First-principles data

ThIrGa [P-62m, hexagonal] by r2SCAN meta-GGA (remark: metallic, and in good metals electrons carry most of the heat) → bulk over shear modulus 2.90, longitudinal sound speed 3.93 km/s, transverse sound speed 1.91 km/s, mean sound speed 2.15 km/s, Debye temperature 233 K, minimum lattice thermal conductivity 0.57 W/(m K)
MgB2S4O16 [C2/c] by r2SCAN meta-GGA → nearest neighbours (S–O) 1.42 Å, nearest neighbours (B–O) 1.45 Å, nearest neighbours (Mg–O) 2.03 Å
Rh2Cu [P-3m1, trigonal] by r2SCAN meta-GGA → states at the Fermi level 1.00 per eV per atom
Na3CoO3 [P-1, triclinic] by r2SCAN+U shifted to the HSE06 gap → refractive index at 589 nm (at 35° from a) 1.68, refractive index at 589 nm (at 55° from a) 1.84, refractive index at 589 nm (at 30° from b) 1.91